crystal	space group	case	method	remark	overall reaction energy per atom removed [eV]
five-coordinate site of GaF3(01-12)	-	reaction Ga* + 3 F* + H2O(g) → Ga vacancy + GaF2(OH)(g) + HF(g) at a top Ga atom (originally bonded to 5 F), 2.01 nm² slab cell	r2SCAN+rVV10	this method missed its lab check on which materials etch	4.93
(001) facet of SnF4	-	reaction Sn* + 4 F* + 4 H2(g) → Sn vacancy + SnH4(g) + 4 HF(g) at a top Sn atom (originally bonded to 6 F), 1.65 nm² slab cell	rev-vdW-DF2//r2SCAN+rVV10	r2SCAN+rVV10 missed its lab check on which materials etch	4.67
HfF4(100) with a single extra HfF4 formula unit	-	reaction Hf* + 4 F* + 3 HI(g) → HfFI3(g) + 3 HF(g) at the added Hf atom (originally bonded to 6 F), 1.52 nm² slab cell	HSE06-D3(BJ)//r2SCAN+rVV10	r2SCAN+rVV10 missed its lab check on which materials etch	2.34
fluorinated (111) facet of bixbyite Y2O3 carrying 3.1 F per square nanometre	-	reaction Y* + 3 F* + Ga(NMe2)3(g) → Y vacancy + YF2(NMe2)(g) + GaF(NMe2)2(g) at a top Y atom (originally bonded to 3 O and 3 F), 1.94 nm² slab cell	ωB97M-V//r2SCAN+rVV10	r2SCAN+rVV10 missed its lab check on which materials etch	9.73
β-ZrF4(100) with one ZrF4 adunit	-	reaction Zr* + 4 F* + en(g) → ZrF4(en)(g) (en = ethylenediamine) at the added Zr atom (originally bonded to 6 F), 1.54 nm² slab cell	rev-vdW-DF2//r2SCAN+rVV10	not checked against measurements	-0.35
α-AlF3(01-12) at the hexacoordinated surface site	-	reaction Al* + 3 F* + 2 N2H4(g) → Al vacancy + AlF3(N2H4)2(g) at a top Al atom (originally bonded to 6 F), 1.92 nm² slab cell	ωB97M-V//r2SCAN+rVV10	not checked against measurements	2.67
periodic bulk crystal of ScF3	Pm-3m	etch reaction ScF3(s) + 2 THF(g) → ScF3(THF)2(g)	HSE06-D3(BJ)//r2SCAN+rVV10	only r2SCAN+rVV10 has a lab check's verdict	1.35
(110) facet of MgF2	-	reaction Mg* + 2 F* + 2 CH3CN(g) → Mg vacancy + MgF2(CH3CN)2(g) at a top Mg atom (originally bonded to 5 F), 1.58 nm² slab cell	ωB97M-V//r2SCAN+rVV10	not checked against measurements	4.23
(110) facet of CuCl	-	reaction Cu* + Cl* + 2 SMe2(g) → Cu vacancy + CuCl(SMe2)2(g) at a top Cu atom (originally bonded to 3 Cl), 1.60 nm² slab cell	HSE06-D3(BJ)//r2SCAN+rVV10	not checked against measurements; the whole slab distorted, so it may not be the real surface	0.56
fluorinated (110) face of rutile-phase SnO2 carrying 9.3 fluorine atoms per square nanometer	-	reaction Sn* + 4 F* + NH3(g) → Sn vacancy + SnF3(NH2)(g) + HF(g) at a top Sn atom (originally bonded to 5 O and 1 F), 1.29 nm² slab cell	r2SCAN+rVV10	this method missed its lab check on which materials etch; sensitive to the slab's thickness	6.28
periodic bulk crystal of InF3	R-3c	etch reaction InF3(s) + 2 Htfac(g) → InF(tfac)2(g) + 2 HF(g) (tfac = trifluoroacetylacetonate)	RPBE//r2SCAN+rVV10	only r2SCAN+rVV10 has a lab check's verdict	1.31